Calculated properties

Formula & Space group & Case & Theory & Result \\
\hline
CaMg$_{3}$O$_{8}$ & R$\bar{3}$, #148 & Sr$_{Mg}$, 1/12 substitution & LDA & a-axis length 6.990 angstrom; c-axis lattice parameter 8.603 angstrom; average bond length at the dopant site (6 nearest neighbors) 2.415 angstrom; relative change in mean atomic volume 2.778 % \\
ZrPtS$_{4}$ & P3m1, #156 & Nb$_{Zr}$, 1/4 substitution & r2SCANh & theoretical width of the largest electronic gap close to E$_{F}$ 0.247 eV; theoretical gap between the highest occupied and lowest unoccupied levels 0.000 eV \\